Calculated properties

Compound & System & Theory & Remark & Mole fraction at the temperature giving a vapor pressure of 1 Torr \\
\hline
gaseous Ga2(C2H6NO)2(Me)4 in the saturated vapor over solid Ga2(C2H6NO)2(Me)4 (C2H6NO has SMILES CN(C)[O-]) & molecular crystal, space group P21/c, Z = 2 in the primitive cell & rev-vdW-DF2 & this method missed its lab check on differences between like compounds; melting and decomposition are ignored; this method overstates metal-organics' vapor pressures, on average over tenfold; this functional's sublimation energies depend on the pseudopotentials & 1 \\